Simulation summary

At the VASP (rev-vdW-DF2) level, TON-type SiO2 at 310 K and 1 bar (20% Xe in Kr, emptied to 0.02 bar) shows a working capacity of 0.346 mmol/g.
According to PBE, intermetallic IrPtBe<sub>2</sub> (Fm-3m, No. 225) has a volume of 11.2 Å³ per atom.